First-principles data

rev-vdW-DF2//r2SCAN+rVV10 predicts that a neutral Al atom on Si's site in clean Si(001)-2x1, As top layer (2.36 nm² supercell) (remark: r2SCAN+rVV10 missed its lab check; includes a rearrangement of the surface) has a segregation energy from the ninth atomic layer to the third atomic layer (under a dimer row) (negative if favourable) of 0.21 eV.
r2SCAN ΔSCF on r2SCAN+rVV10 geometries gives a Cl atom (bonded to Sn; Cl-Sn 2.33 Å; one of 3 alike) of intact adsorbed SnCl4 on trimethylsilylated α-cristobalite SiO₂(101) (2.4 OSiMe3/nm², 2.4 OH/nm²) (0.61 nm⁻² coverage) (remark: not checked against measurements; one of several forms of this termination) a core-level Cl 2p3/2 binding-energy shift (relative to Cl bonded to Sn in gaseous SnCl4) of -1.83 eV, an initial-state part of the Cl 2p3/2 shift (relative to Cl bonded to Sn in gaseous SnCl4) of -0.87 eV and a final-state (screening) part of the Cl 2p3/2 shift (relative to Cl bonded to Sn in gaseous SnCl4) of -0.96 eV.
rev-vdW-DF2 gives adsorbed SiI₂ on Si-terminated Mo₃Si(110) carrying 14.8 pre-adsorbed N per nm² (supercell area of 1.35 nm²) (remark: this method missed its lab check on clean surfaces; the surface itself rearranges; the layer rearranges into a lower form than its reference; the layer has a lower arrangement that the search missed; may include a further rebuilding of the surface) an adsorption energy (negative if bound) of -0.67 eV.
r2SCAN on HSE06 geometries gives Ti replacing Ga in zinc-blende GaP (charge 0, spin 1/2, about D2 symmetry, nucleus: Ti with 4 P at 2.42 to 2.43 Å, part of the defect and with the most spin) (remark: not checked against measurements) a quadrupole coupling eQVzz/h of ⁴⁷Ti of 31.5 MHz.
HSE06 gives an As vacancy near the interface of pseudomorphic In0.5Al0.5As on In0.5Ga0.5As(001) (6.6 Å into the In0.5Ga0.5As from interface 1, at a site bonded to 2 Ga + 2 In) (remark: one site in one model; one charge is only metastable; not converged with the cell's size; this method missed its lab check; includes rebonding) a vertical level above valence band of In0.5Ga0.5As (charge -1 to -2) of 1.60 eV, a relaxation energy after the vertical transition (charge -1 to -2) of 0.43 eV, a vertical level above valence band of In0.5Ga0.5As (charge -2 to -1) of 0.67 eV, a relaxation energy after the vertical transition (charge -2 to -1) of 0.50 eV and a mass-weighted displacement ΔQ between the charge states (-1/-2) of 9.0 amu^½ Å.
r2SCAN molecular dynamics gives one impact of a neutral 75 eV Ar atom on initially clean buckled-dimer Si(100)-p(2×2) with 13.5 F atoms added per nm² (incident along the surface normal, impact point 0.1 Å from the centre of the widest gap among the topmost atoms, path 1.44 Å from F at 0.5 Å below the top and 0.89 Å from Si at 3.5 Å below the top, substrate at 0 K, depths relative to the highest host atom, positive downward) (remark: one trajectory, not a mean) a kinetic energy of the slab (at 21.5 fs) of 3.98 eV, a kinetic energy of the slab (at 25.1 fs) of 4.19 eV, a kinetic energy of the slab (at 32 fs) of 22.58 eV, a kinetic energy of the slab (at 49.4 fs) of 47.45 eV, a kinetic energy of the slab (at 166.3 fs) of 9.56 eV and a kinetic energy of the slab (at 343.3 fs) of 6.85 eV.
r2SCAN on HSE06 geometries predicts that a Mg-vacancy complex (Mg(C)–v(C)) in cubic diamond (C) (charge -1, spin 3/2, about C2h symmetry, nucleus: C with 4 C at 1.53 to 1.55 Å, 2.41 Å from the atom with the most spin, mean of 4 alike, the lower in isotropic coupling's size of 2 such) (remark: the ground state is unsure; in a test radical the isotropic part was over 25% off the all-electron value) has an isotropic ¹³C hyperfine coupling a of 7.31 MHz and an axial ¹³C hyperfine coupling b (A∥ = a + 2b) of 1.29 MHz.
r2SCAN+rVV10 gives the Ru(101̄0) surface carrying 8.7 adsorbed sulfur atoms per nm², with no termination before adsorption (0.92 nm² supercell) (remark: from a provisional projection; r2SCAN+rVV10's magnetism here may be an artefact) a mean ICOHP of the intact back bonds to Ru before the modification (surface Ru bonded to 1 S of the added atoms) of -1.56 eV and a mean ICOHP of the intact back bonds to Ru after the modification (surface Ru bonded to 1 S of the added atoms) of -1.49 eV.